Calculated properties

| formula | symmetry | system | theory | ΔH_f [eV/atom] |
|---|---|---|---|---|
| tetragonal TaVPd | P4mm, tetragonal | 1:1 superlattice | revTPSS | -0.20 |